First-principles data

Q: What does r2SCAN meta-GGA give for MoPt<sub>9</sub>Sn<sub>2</sub> in P4/mmm, no. 123?
A: The first-neighbor distance r(Mo–Pt) is 2.76 Å, the nearest-neighbour spacing d(Pt–Pt) is 2.76 Å and the first-neighbor distance r(Pt–Sn) is 2.82 Å.

Q: What does r2SCAN meta-GGA give for Na2PbZnF8 in Cmmm?
A: The volume is 14 Å3/atom.

Task: estimate the r2SCAN+rVV10 result for Ba2Ag3InBi4 in P-4m2.
Answer: barium 5p occupation number per atom 6.0, centroid of the occupied Ba 5p PDOS (E<sub>F</sub> = 0) -14.47 eV, silver 4d occupation number per atom 9.9, centroid of the occupied Ag 4d PDOS (E<sub>F</sub> = 0) -5.04 eV, indium 5s occupation number per atom 1.4 and centroid of the occupied In 5s PDOS (E<sub>F</sub> = 0) -5.43 eV

Task: estimate the r2SCAN meta-GGA result for NiInNbS3 in Cmcm (remark: metallic, and in good metals electrons carry most of the heat).
Answer: Pugh's ratio B/G 1.64, longitudinal sound velocity 3.98 km/s, shear-wave speed c<sub>s</sub> 2.31 km/s, average elastic wave velocity v<sub>m</sub> 2.56 km/s, Debye temperature 288 K and lower limit of lattice thermal conductivity 0.68 W/m·K

Task: estimate the r2SCAN+rVV10 result for Bi<sub>2</sub>K<sub>2</sub>MgSr in Pmc2<sub>1</sub>, no. 26.
Answer: volume 35 Å3/atom

Q: What does HSE06 hybrid DFT give for C₇H₄AgBrO₃ in P2₁/c?
A: The calculated bandgap is 3.6 eV.

Task: estimate the r2SCAN+rVV10 result for Na3Pb2NpSe6 in C2/m.
Answer: mean Bader basin volume V<sub>Bader</sub> of Na 9.7 Å³, mean Bader basin volume V<sub>Bader</sub> of Pb 24.4 Å³, mean Bader basin volume V<sub>Bader</sub> of Np 20.1 Å³ and mean Bader basin volume V<sub>Bader</sub> of Se 36.6 Å³

Q: What does r2SCAN meta-GGA give for HfZrBiP in P-6m2 (remark: metallic, and in good metals electrons carry most of the heat)?
A: The Pugh's ratio B/G is 1.70, the longitudinal sound velocity is 4.61 km/s, the shear-wave speed c<sub>s</sub> is 2.65 km/s, the average elastic wave velocity v<sub>m</sub> is 2.94 km/s, the Debye temperature is 314 K and the lower limit of lattice thermal conductivity is 0.71 W/m·K.

Q: What does r2SCAN meta-GGA give for Ga<sub>6</sub>Pd<sub>4</sub>Y in P-6m2, no. 187?
A: The energy width ΔE of the hyperbolic window is 0.00 eV and the avg. Im ε<sub>inter</sub> for λ from 800 to 2500 nm is 54.

Q: What does r2SCAN+U+rVV10 give for MnF<sub>3</sub>·3H<sub>2</sub>O in P2<sub>1</sub>/c, no. 14?
A: The fluorine 2p occupation number per atom is 5.6 and the mean energy of the filled fluorine 2p states measured from the valence band edge is -3.92 eV.

Task: estimate the r2SCAN+rVV10 result for C<sub>12</sub>H<sub>23</sub>PSe in P-1, no. 2.
Answer: volume 8 Å3/atom

Task: estimate the r2SCAN meta-GGA result for Au<sub>3</sub>FePd<sub>4</sub> in P4/mmm, no. 123.
Answer: volume 16 Å3/atom